Computed values

1. Y3InGa3AlN8 in C222: SevenNet-l3i5+D3(BJ) (machine-learned potential) (remark: doubtful: the cell and its end members may not have kept one structure) mixing enthalpy with respect to C222 Y3In4AlN8 and C222 Y3Ga4AlN8 1.714 meV per atom